DFT results

Pt4Au4MgAg7 (R3m) / BEEF-vdW (remark: doubtful: it includes the strain energy of another functional's geometry) / ΔH_mix relative to PtAuAg2 (R-3m) and PtAuMg2 (R-3m) -18.29 meV per atom